r²SCAN with semicore states gives a Ga atom (bonded to 4 O at 1.81 to 1.87 Å) in amorphous In-Ga oxide (In:Ga = 1:5) (defect-free, quenched sample 4) (remark: such values missed their lab check; a learned potential made the glass) a ⁷¹Ga quadrupole coupling constant (C_Q) of 10.4 MHz.
r²SCAN predicts that a Ga atom (bonded to 5 O; 3.95 Å from the defect) at an O vacancy (charge 0; the missing O was bonded to 2 Ga and 1 Zn; nearest metals Ga at 1.4 Å, Zn at 1.7 Å, Ga at 1.8 Å, Zn at 3.3 Å and Ga at 3.5 Å) in amorphous Ga-Zn oxide (Ga:Zn = 2:1) (remark: such values missed their lab check; a learned potential made the glass) has a ⁷¹Ga quadrupole coupling constant (C_Q) of -8.3 MHz and a quadrupolar asymmetry of 0.84.
r²SCAN predicts that a Ga atom (with a share of the trapped electrons; neighbours O at 1.85, 1.91 and 1.92 Å; nearest metal Ga at 2.37 Å; 1.66 Å from the defect) at an O vacancy holding one H (charge -1; as H on metal; the missing O was bonded to 3 Ga; nearest metals Ga at 1.7 Å, Ga at 1.7 Å, Ga at 1.7 Å, Ga at 3.5 Å and Ga at 3.7 Å) in a-In–Ga–Zn–O with cation ratio In:Ga:Zn = 1:4:1 (remark: such values missed their lab check; a learned potential made the glass; metals trap two of the electrons, and in HSE06 such forms are almost never as stable as charge +1; the sign means little, as η is near 1) has a ⁷¹Ga quadrupole coupling constant (C_Q) of -18.6 MHz and a quadrupolar asymmetry of 0.91.
r²SCAN gives a Ga atom (bonded to 5 O; 3.51 Å from the defect) at an O vacancy (charge 0; the missing O was bonded to 3 Ga; nearest metals Ga at 1.5 Å, Ga at 1.6 Å, Ga at 2.3 Å, Ga at 3.4 Å and Ga at 3.4 Å) in non-crystalline Ga-Zn oxide of metal composition Ga:Zn = 5:1 (remark: such values missed their lab check; a learned potential made the glass) a ⁷¹Ga quadrupole coupling constant (C_Q) of 12.8 MHz and a quadrupolar asymmetry of 0.58.